DFT results

crystal & case & method & remark & lower bound on log10 of the ratio of uptake rates, Cu(111) to AlN, at 350 °C & upper bound for the uptake rate on Cu(111) relative to that on AlN, as log10, at 350 °C \\
\hline
clean Cu(111) vs. AlN(0001) with 75% of the top-layer Al atoms capped by NH$_2$ and the other 25% by NH$_3$ & initial uptake of tetrakis(tert-butoxo)hafnium with no inhibitor, precursor pressure at the surface 10 Pa & transition-state theory on r2SCAN+rVV10 (no better than guessing on published processes) & this method missed its lab check on sticking probabilities; first steps on ideal surfaces, not a film's selectivity; the limits are for a further step that takes 1 s or no time; this approach missed its lab check on selectivity & 7.3 & 11.0 \\